DFT-PBE run on Ga6As5N (P31m) (remark: doubtful: it includes the strain energy of another functional's geometry) finished: mixing enthalpy with respect to P63mc GaN and P63mc GaAs = 75.53 meV/atom
DFT-PBE run on Ga3As2N (Cmc21) (remark: doubtful: it includes the strain energy of another functional's geometry) finished: mixing enthalpy with respect to P63mc GaN and P63mc GaAs = 106.1 meV/atom